Computed values

formula & space group & functional & result \\
\hline
Rb$_{2}$Pu$_{3}$O$_{8}$(TeO$_{3}$)$_{2}$ & P$\bar{1}$, no. 2 & r2SCAN shifted to the HSE06 gap & refractive index at 5° from [001] at a wavelength of 589 nm 1.94; 589 nm refractive index along an indicatrix axis inclined at 31° to b 2.00; refractive index at 589 nm in a direction 15° from the a axis 2.10 \\
Na$_{3}$NpGe$_{2}$Se$_{6}$ & C2/m, no. 12 & r2SCAN+rVV10 & magnetic moment per atom 0.00 μB per atom \\